| formula | symmetry | system | theory | remark | result |
|---|---|---|---|---|---|
| wurtzite AlN | P63mc | Y on Al's site next to Zr on Al's site, charge 0, spin 1/2, about Cs symmetry, nucleus: Zr with 5 N at 2.05 to 2.72 Å, part of the defect and with the most spin | PBEsol on HSE06 geometries | - | ∫(ρ↑ − ρ↓) dV over the atom's Voronoi cell 0.446 electrons |
| alpha-quartz SiO₂ | P3₂21 | (Hf_Si + Zr_Si) complex, charge -1, spin 1/2, about C1 symmetry, nucleus: Zr with 4 O at 1.97 to 2.00 Å, part of the defect and with the most spin | DD-PBE0 on HSE06 geometries | a lower, rearranged state exists | ∫(ρ↑ − ρ↓) dV over the atom's Voronoi cell 0.460 electrons |
| 4H-SiC | - | (B_Si + Cl_C) complex, 4H polytype, charge +1, spin 1/2, on the hexagonal site of C and the quasi-cubic site of Si, about C1 symmetry, nucleus: Si with 3 C at 1.83 Å, 1 Cl at 2.48 Å and 3 Si at 2.64 Å, with the most spin | DFT-HSE06 | - | ∫(ρ↑ − ρ↓) dV over the atom's Voronoi cell 0.320 electrons; integrated s spin density inside the atomic PAW sphere 0.014 electrons; p-orbital spin population in the atom's PAW sphere 0.137 electrons; atomic d spin population ρd (PAW sphere) 0.014 electrons |
| orthorhombic HfO₂ | Pca2₁ | (Mg_Hf + Ta_Hf) complex, charge -2, spin 1/2, about C1 symmetry, nucleus: Hf with 7 O at 1.98 to 2.27 Å, 3.88 Å from the atom with the most spin | DFT-HSE06 | the electron may be partly the host's own | ∫(ρ↑ − ρ↓) dV over the atom's Voronoi cell 0.005 electrons; atomic d spin population ρd (PAW sphere) 0.005 electrons |
| C-type Y₂O₃ | - | (Ge_Y + N_O) complex, charge +1, spin 1/2, on the Y site with 6 O at a mean 2.28 Å, about C1 symmetry, nucleus: Y with 5 O at 2.18 to 2.34 Å and 1 N at 2.61 Å, 2.61 Å from the atom with the most spin | PBEsol on HSE06 geometries | - | ∫(ρ↑ − ρ↓) dV over the atom's Voronoi cell 0.011 electrons |
| monoclinic ZrO2 | P21/c | Cl on O's site next to Sr on Zr's site, charge -2, spin 1/2, on the O site with 3 Zr at a mean 2.09 Å, about C1 symmetry, nucleus: Zr with 7 O at 2.06 to 2.30 Å, 3.09 Å from the atom with the most spin | PBEsol on HSE06 geometries | - | ∫(ρ↑ − ρ↓) dV over the atom's Voronoi cell 0.176 electrons |
| α-Al₂O₃ | R3̄c | (F_O + La_Al) complex, charge 0, spin 1/2, about C1 symmetry, nucleus: F with 1 Al at 1.75 Å and 1 La at 2.22 Å, part of the defect, 2.72 Å from the atom with the most spin | DFT-HSE06 | this charge is never the stable one | ∫(ρ↑ − ρ↓) dV over the atom's Voronoi cell 0.126 electrons; integrated s spin density inside the atomic PAW sphere 0.006 electrons; p-orbital spin population in the atom's PAW sphere 0.040 electrons |
| HfZrO₄ | Pc | (Mg_Hf + Ta_Hf) complex, polar orthorhombic phase, Hf and Zr in alternate (001) planes, charge 0, spin 1/2, about C1 symmetry, nucleus: Hf with 7 O at 2.02 to 2.27 Å, 2.27 Å from the atom with the most spin | PBEsol on HSE06 geometries | - | ∫(ρ↑ − ρ↓) dV over the atom's Voronoi cell -0.010 electrons |